DFT results

CrB-type molybdenum monoboride / PET-OMat-S (machine-learned potential) / lowest Γ-point phonon frequency excluding acoustic modes (imaginary reported as negative) 206.1 1/cm